When a neutral Hf-on-Zr antisite in ZrHfCN [R3m] (28-atom cell) is calculated with PBE, the near-Fermi-level density of states (DOS, window half-width ≈ 0.4 eV) is 0.238 states/eV per atom.

When a neutral Se monovacancy (site 2 of 3) in Nb2SSe3 [P-6m2] (36-atom cell) is calculated with PBE+D3(BJ) (remark: doubtful), the near-Fermi-level density of states (DOS, window half-width ≈ 0.4 eV) is 0.690 states/eV per atom.

When the (001) surface plane of InCl (indium chloride) [Cmcm] (11.3 Å film) is calculated with HSE06@PBE, the computed VBM–CBM gap is 2.4 eV.

We ran HSE06 on galena (PbS) [Fm-3m] and found that its computed VBM–CBM gap is 1.0 eV. In experiments on it, the band gap is 0.41 eV (cubic, 298 K).